HISS run on CsKPdI2Cl2 (P2/m) (remark: doubtful: the cell and its end members may not have kept one structure) finished: CsKPdCl4–CsKPdI4 mixing energy (Pmmm endmembers as reference) = 5.529 meV atom⁻¹
RPA@PBEsol run on LiRu2Si (Fm-3m) (remark: doubtful: it includes the strain energy of another functional's geometry) finished: heat of formation = -0.28 eV atom⁻¹
PET-OMAD-S+D3(BJ) (machine-learned potential) run on InGaZnO4 (R3m) finished: orientation-averaged phonon thermal conductivity at 300 K = 18.46 W/(m K), lattice thermal conductivity perpendicular to the c axis at 300 K = 22.46 W/(m K), phonon thermal conductivity along the c-axis at 300 K = 10.46 W/(m K), isotropic average of the lattice thermal conductivity tensor at 300 K in the absence of isotopic disorder = 18.93 W/(m K)
HSE06 hybrid DFT run on Cd3Se2Te (P3m1), +3% biaxial strain in the (0001) plane finished: calculated VBM–CBM gap = 1.05 eV
MACE-MPA-0 (machine-learned potential) run on Ti3Mo2 (R-3m), +2% biaxial strain in the (0001) plane, other dimensions held (remark: without LO-TO splitting) finished: highest optical phonon frequency at Γ = 212 cm⁻¹
HSE06 hybrid DFT run on Bi2CrInO6 (R3) finished: heat of formation = -1.49 eV atom⁻¹
r2SCAN+D3(BJ) run on CdSc2Se4 (P-42m), on the lattice of CdGa2Se4 finished: calculated direct band gap = 2.195 eV
r2SCAN meta-GGA run on ordered Hf1.5Zr0.5Sn (P-4m2), -0.5% biaxial strain in the (001) plane (remark: without LO-TO splitting) finished: highest optical phonon frequency at Γ = 235 cm⁻¹